Computed values

When the neutral Vac<sub>F</sub> defect (site 1 of 3) in a sheet of In<sub>3</sub>SeF<sub>7</sub> (33-atom cell) is calculated with HISS (remark: doubtful), the total spin magnetic moment of the cell is 1 Bohr magnetons. When Zn<sub>2</sub>BeS<sub>3</sub> (space group Imm2, No. 44) is calculated with DFT-LDA, the electron effective mass is 0.21 m₀. We ran DFT (PBEsol) on the neutral C<sub>i</sub> defect in Au<sub>3</sub>Nb<sub>13</sub> (space group Pmmm, No. 47) (32-atom cell, Nb-rich) and found that its E<sub>form</sub> is 0.7 eV. When a (110)-oriented slab of ZnCoIr<sub>2</sub> (about 8 Å thick, with Ru for the outermost Co) is calculated with HSE06 hybrid DFT (remark: doubtful), the work function φ is 5.0 eV. When the Mn<sub>Co</sub> defect in AlCo<sub>2</sub>U<sub>2</sub> (space group P4/mbm, No. 127) (1 in 12) is calculated with r2SCAN meta-GGA, the energy of substitution is 0.3 eV. We ran EV93 on the (11-20) surface of GdAl2Si2 (space group P-3m1) (4.2 Å film) and found that its work function φ is 3.6 eV. We ran PBEsol+SOC on TlIr<sub>2</sub>U<sub>2</sub> (space group P4/mbm, No. 127) and found that its magnetic moment per atom is 0.3 μB per atom. We ran SOGGA on the (100) surface of Sc5SnTe5 (space group C2/m) (18.4 Å film) (remark: doubtful: it includes the strain energy of another functional's geometry) and found that its specific surface energy is 1.1 J/m². We ran HSE06 hybrid DFT on TlAuS<sub>2</sub> (space group P4/mbm, No. 127) and found that its a-axis lattice constant is 7.694 Å, its unit-cell edge length c is 3.492 Å, its density is 7.478 g/cc, its ⟨d<sub>NN</sub>⟩ is 2.622 Å and its minimum nearest-neighbour distance is 2.354 Å. We ran AM05 on P<sub>4</sub>N<sub>6</sub>O(0 1 0) (space group Pnnm, No. 58) (6.9 Å film) (remark: doubtful: it includes the strain energy of another functional's geometry) and found that its specific surface energy is 1.2 J/m². When SrPtAu11 (space group P-1) is calculated with DFT (PBEsol), the density of electronic states g(E) within roughly 0.4 eV on either side of the Fermi level is 0.296 states/eV per atom. When the Hf<sub>Zr</sub> defect (14-fold site) in Zr<sub>3</sub>GeN (space group Cmcm, No. 63) (1 in 18) is calculated with mBEEF, the density of electronic states g(E) within roughly 0.4 eV on either side of the Fermi level is 0.443 states/eV per atom. When the Sb<sub>Sn</sub> defect (4-fold site) in Sn<sub>3</sub>GaAg<sub>4</sub>Sr<sub>2</sub> (space group C222, No. 21) (1 in 9) is calculated with rev-vdW-DF2, the density of electronic states g(E) within roughly 0.4 eV on either side of the Fermi level is 0.443 states/eV per atom. We ran MACE-MPA-0 (machine-learned potential) on the neutral Zr<sub>Ni</sub> defect (4-fold site) in Ni<sub>7</sub>Zr<sub>4</sub>Ge<sub>6</sub> (space group Im-3m, No. 229) (34-atom cell, from the pure elements) and found that its E<sub>form</sub> is 2.1 eV. When the Ti<sub>Sn</sub> defect in α-SnO (1 in 16) is calculated with HSE06 hybrid DFT, the maximum atom-resolved spin moment is 0.468 Bohr magnetons. When the (001) surface of MnFe4 (space group Fmmm) (9.9 Å film) is calculated with HSEsol, the density of electronic states g(E) within roughly 0.2 eV on either side of the Fermi level is 0.547 states/eV per atom, the spin polarization P close to the Fermi level is -61.78 % and the maximum atom-resolved spin moment is 3.466 Bohr magnetons.